Calculated properties

When the (001) surface of Cd9In14GeS32 (space group C2/m) is calculated with r²SCAN, the specific surface energy is 0.43 J/m².
We ran r²SCAN on the (111) surface of TaW (space group Cmmm) and found that its specific surface energy is 3.02 J/m².
When the (1 1 0) facet of ZrNi<sub>4</sub>Ge<sub>2</sub> (space group P4<sub>2</sub>/mnm, tetragonal) (non-spin-polarized) is calculated with DFT-LDA, the specific surface energy is 2.20 J/m².
When the (2 0 1) facet of Mg<sub>3</sub>Zn<sub>5</sub>Pt<sub>4</sub>O<sub>16</sub> (space group Cmm2, orthorhombic) is calculated with r²SCAN, the specific surface energy is 1.39 J/m².
We ran r²SCAN on the (0 1 0) facet of Pb<sub>2</sub>HfO<sub>6</sub> (space group P2/c, monoclinic) and found that its specific surface energy is 1.04 J/m².
When the (01-12) facet of Y<sub>2</sub>ZrN<sub>3</sub> (space group P-3m1, trigonal) is calculated with r²SCAN, the specific surface energy is 1.27 J/m².
We ran r²SCAN on the (111) surface of SrCa2AlO4F (space group I4/mcm) and found that its specific surface energy is 1.27 J/m².
When the (1 1 0) facet of TiW<sub>3</sub> (space group Fm-3m, cubic) is calculated with r²SCAN, the specific surface energy is 3.04 J/m².
When the (11-23) surface of Hf2MnAl3 (space group R-3m) is calculated with r²SCAN, the specific surface energy is 1.93 J/m².
When the (01-12) facet of Co<sub>2</sub>Ga<sub>2</sub>GeSb (space group R3m, rhombohedral) (non-spin-polarized) is calculated with r²SCAN, the specific surface energy is 0.97 J/m².
When the (1 1 4) facet of ZrGeSi (space group I4<sub>1</sub>/amd, tetragonal) is calculated with r²SCAN, the specific surface energy is 1.45 J/m².
We ran r²SCAN on the (0 1 0) facet of V<sub>3</sub>Mn<sub>5</sub>Si<sub>16</sub> (space group Fmmm, orthorhombic) and found that its specific surface energy is 1.67 J/m².
We ran r2SCAN+rVV10 on the (01-12) surface of CeThO4 (space group P-3m1) and found that its specific surface energy is 1.28 J/m².
When the (0 0 1) facet of LuHf<sub>2</sub>Pt<sub>3</sub>Sn<sub>2</sub>Bi (space group P-4m2, tetragonal) is calculated with r²SCAN, the specific surface energy is 1.16 J/m².
We ran r²SCAN on the (20-25) facet of TaNi<sub>4</sub>Be (space group R3m, rhombohedral) (non-spin-polarized) and found that its specific surface energy is 2.79 J/m².
When the (1 1 6) facet of SrPd<sub>2</sub>Bi<sub>2</sub> (space group I4/mmm, tetragonal) is calculated with GGA-PBEsol (remark: perhaps lowered by a distortion), the specific surface energy is 0.55 J/m².
We ran r²SCAN on the (3 1 0) facet of ordered BeSe<sub>0.375</sub>S<sub>0.625</sub> (space group Cm, monoclinic) and found that its specific surface energy is 0.55 J/m².
We ran r²SCAN on the (2 0 1) facet of La<sub>2</sub>MgAl<sub>2</sub>O<sub>7</sub> (space group P-42<sub>1</sub>m, tetragonal) and found that its specific surface energy is 1.14 J/m².
When the (1 2 1) facet of Be<sub>2</sub>SnSiP<sub>4</sub> (space group I-4, tetragonal) is calculated with r²SCAN, the specific surface energy is 1.13 J/m².
We ran r²SCAN on the (100) surface of Ta3NbRe4 (space group I4/mmm) and found that its specific surface energy is 3.38 J/m².
We ran GGA-PBEsol on the (21-30) surface of Hf5Ir3B (space group P63/mcm) and found that its specific surface energy is 2.25 J/m².
When the (1 1 3) facet of Li<sub>8</sub>Ca<sub>5</sub>MgSi<sub>4</sub>N<sub>12</sub> (space group C2/m, monoclinic) is calculated with r²SCAN, the specific surface energy is 1.12 J/m².
We ran r2SCAN+rVV10 on the (4 2 5) facet of Mg<sub>5</sub>InAl<sub>9</sub>Te<sub>20</sub> (space group P1, triclinic) and found that its specific surface energy is 0.56 J/m².
We ran r2SCAN+rVV10 on the (001) surface of CuZn2GaTe4 (space group I-42m) and found that its specific surface energy is 0.59 J/m².
We ran r²SCAN on the (1 0 1) facet of Ir<sub>3</sub>Si<sub>4</sub> (space group Pnma, orthorhombic) and found that its specific surface energy is 1.97 J/m².
When the (1 0 -1) facet of Y<sub>12</sub>AuTa<sub>3</sub>O<sub>28</sub> (space group P2, monoclinic) is calculated with r²SCAN (remark: may be polar), the specific surface energy is 1.05 J/m².
We ran r²SCAN on the (1 0 2) facet of cotunnite-type barium difluoride and found that its specific surface energy is 0.47 J/m². Experimentally, BaF2 (Fm-3m) has a surface energy of 0.28 J/m² (experimental).
We ran r²SCAN on the (1 1 0) facet of KNaB<sub>2</sub>Te<sub>2</sub>O<sub>10</sub> (space group C2, monoclinic) and found that its specific surface energy is 0.18 J/m².
We ran r²SCAN on the (3 1 1) facet of Li<sub>7</sub>AsO<sub>2</sub> (space group Fd-3m, cubic) (remark: perhaps lowered by a distortion) and found that its specific surface energy is 0.41 J/m².
When the (1 0 3) facet of MgIn<sub>2</sub>SiP<sub>4</sub> (space group I-42m, tetragonal) is calculated with r2SCAN+rVV10, the specific surface energy is 1.04 J/m².
We ran r²SCAN on the (0 0 1) facet of BaSc<sub>2</sub>O (space group P-4m2, tetragonal) and found that its specific surface energy is 0.21 J/m².
We ran r²SCAN on the (1 1 0) facet of TiTc<sub>2</sub>Si (space group Fm-3m, cubic) and found that its specific surface energy is 2.34 J/m².